Simulation summary

crystal, space group, system, functional, result, experiment
Sr3Sb4, Fdd2, -, DFT-r2SCAN, theoretical density 5.039 g/cm³; mean nearest-neighbour (NN) spacing 3.096 angstrom; lattice parameter a 16.12 angstrom; cell parameter along the b axis 19.14 angstrom; c lattice constant 6.407 angstrom; average Sb-site bond length (first coordination sphere) 2.891 angstrom, -
ZrPtSi, #93, -, DFT-PBEsol, theoretical density 9.145 g/cm³; mean nearest-neighbour (NN) spacing 2.616 angstrom; lattice parameter a 6.150 angstrom; c lattice constant 6.038 angstrom, -
Cr3Ge, #223, -3% uniaxial strain along [110], DFT-PBEsol, theoretical density 8.290 g/cm³; mean nearest-neighbour (NN) spacing 2.309 angstrom; shortest Ge–X distance (X in the first shell) 2.475 angstrom; longest Ge–X distance (X = first-shell neighbor) 2.540 angstrom; mean lateral strain ε_lat 0.834 %, "unstrained Cr3Ge (cubic, Pm-3n): density 7.68 g/cm³ (theoretical)"
titanium(II) sulfide, #186, -, DFT-PBEsol, theoretical density 3.653 g/cm³; mean nearest-neighbour (NN) spacing 2.315 angstrom; lattice parameter a 3.427 angstrom; c lattice constant 7.146 angstrom; closest interatomic contact involving titanium 2.315 angstrom, "TiS (hexagonal, P63/mmc): density 4.46 g/cm³ (theoretical density)"